| Crystal | System | Method | Remark | log₁₀ of the uptake selectivity ratio, TiN(100) over ZrO2, at 150 °C |
|---|---|---|---|---|
| bare TiN(100) versus hydroxylated monoclinic ZrO2(-111), with 4.5 bridging OH per nm² | initial uptake of tetrakis(dimethylamido)zirconium after the inhibitor (dimethylamino)trimethylsilane (100 Pa; a full layer wherever it stays), precursor at 10 Pa | transition-state theory on r2SCAN+rVV10 (no better than guessing on published processes) | this method missed its lab check on sticking probabilities; first steps on ideal surfaces, not a film's selectivity; this approach missed its lab check on selectivity | 45.6 |